Calculated properties

Formula	Space group	Method	Remark	Energy of formation [eV per atom]
Ru2Ti3Al	Amm2	PET-OMat-S (machine-learned potential)	-	-0.6
orthorhombic Zn5S2Se2Te	Imm2, #44	DFT (LDA)	-	-0.7
cubic ZnIn2Se4 (zinc indium selenide)	Fd-3m, #227	DFT (r2SCAN)	-	-0.7
orthorhombic TiSiO4 (titanium orthosilicate)	Cmmm, #65	DFT (PBEsol)	-	-2.9
tetragonal ScGe2TaO8	I-4, #82	DFT (LDA)	doubtful: it includes the strain energy of another functional's geometry	-2.8
orthorhombic Pd4Sn	Cmmm, #65	r2SCAN+rVV10	-	-0.3
rhombohedral Pb3Sn2S2Se3	R3m, #160	rMS-RPBEl	-	-0.4
orthorhombic CuSnSb	Pmn21, #31	DFT (PBEsol)	-	0.0